Simulation summary

PBEsol on r2SCAN geometries gives the γ-line for a rigid shift of 1/3[1̄21̄0] on the (101̄0) plane of beryllium oxide (space group P6₃mc) (cut at d = 1.51 Å, normal strain ε⊥ = −3% (tension positive), with the work term of the constant normal stress included) (remark: not checked against measurements) a unstable stacking fault energy (relaxed only along the normal) of 2961 mJ/m².